DFT results

formula	symmetry	functional	theoretical band gap Eg [eV]
BeCd2S2Se	P3m1	GW (G0W0@PBE)	2.40